Calculated properties

r²SCAN+SOC predicts that In3Sc12Sn (P4/mmm, #123) has a density of states N(E) averaged over approximately EF ± 0.4 eV of 1.465 states/eV per atom. r²SCAN-L gives LuCu6O8 (Fm-3m) a density of states N(E) averaged over approximately EF ± 0.4 eV of 0.448 states/eV per atom. HSE06 predicts that Au5Cu4 (I4/mmm) (remark: doubtful: it includes the strain energy of another functional's geometry) has an E_f of -0.1 eV per atom. PBEsol gives InLaMg2Si (I4mm, #107) a density of states N(E) averaged over approximately EF ± 0.4 eV of 0.495 states/eV per atom. LDA predicts that the MoTa2(100) surface (P4/nmm, #129) (film thickness 8.0 Å) has a density of states N(E) averaged over approximately EF ± 0.2 eV of 1.066 states/eV per atom. PBEsol gives a neutral Sb vacancy in GaAl2PSb2 (Cm) (30-atom cell, from the pure elements) (remark: doubtful) a ΔEf of 2.8 eV. HSE06 gives Ti5CuSb3 (P63/mcm) a density of states N(E) averaged over approximately EF ± 0.4 eV of 0.479 states/eV per atom. r2SCAN predicts that P substituting for Te in C2TeY4 (P2_1/m, #11) (substitution level 1/4) has a density of states N(E) averaged over approximately EF ± 0.4 eV of 0.464 states/eV per atom. r²SCAN+D3(BJ)-ATM gives the C2OTi3(010) surface (C2/m, #12) (film thickness 4.5 Å) a density of states N(E) averaged over approximately EF ± 0.2 eV of 0.305 states/eV per atom. HISS gives a sheet of I6Li2Te an ionization potential of 7.1 eV. HSE06 gives the AsIrSb(001) surface (P2_1/c, #14) (film thickness 5.9 Å) (remark: doubtful) an E_vac − EF of 4.6 eV. MS1 gives Nb3O10V (Pm, #6) (remark: doubtful) a direction-averaged hole mass mh (harmonic mean) of 2.942 m_e. r²SCAN0 gives In11GaAl6As18 (P1) a calculated largest gap near EF of 1.973 eV and a calculated E_LUMO − E_HOMO of 1.973 eV. r2SCAN predicts that the (010) surface of MgCdHgTe3 (Cm) (4.6 Å film) has an E_surf of 0.2 J m⁻². r²SCAN+D3(BJ)-ATM+SOC gives a neutral Au vacancy in Mg4Au2Ag3 (P-3m1) (36-atom cell, from the pure elements) (remark: doubtful: it includes the strain energy of another functional's geometry) a ΔEf of 1.8 eV. HSE06 predicts that a neutral Co vacancy defect (site 1 of 2) in BiCo2MgO6 (R3, #146) (40-atom supercell) has a density of states N(E) averaged over approximately EF ± 0.4 eV of 0.086 states/eV per atom. r2SCAN predicts that Pt substituting for Cu (site 3 of 3) in PdCu6 (R-3m) (1 in 24) has a length of lattice vector a of 4.090 angstrom, a cell length c of 17.65 angstrom, an average bond length at the dopant site (14 nearest neighbors) of 2.707 angstrom and a ΔV_atom/V_atom of 1.168 %. MACE-MPA-0 (machine-learned potential) predicts that the RuSiTa(010) surface (P2_1/m, #11) (film thickness 7.4 Å) has an E_surf of 2.7 J m⁻². DD-RSH-CAM gives FeTa2S6 (Cm) a calculated band gap Eg of 2.0 eV. OFR2 gives the RhRu2(10-11) surface (P-3m1, #164) (film thickness 9.2 Å) a density of states N(E) averaged over approximately EF ± 0.2 eV of 1.401 states/eV per atom. MEAM (force field) gives the Fe2Pt(001) surface (I4_1/amd, #141) (film thickness 22.6 Å) an E_surf of 2.8 J m⁻². LDA predicts that the (010) surface of PtPd5GeSi2 (Amm2) (5.6 Å film) has a density of states N(E) averaged over approximately EF ± 0.2 eV of 0.262 states/eV per atom. PBEsol gives Au2Pd9Pt (P4/mmm, #123) a density of states N(E) averaged over approximately EF ± 0.4 eV of 1.485 states/eV per atom. PBEsol gives a neutral Te vacancy defect in SSnTe (Imma, #74) (36-atom supercell) a density of states N(E) averaged over approximately EF ± 0.4 eV of 0.263 states/eV per atom.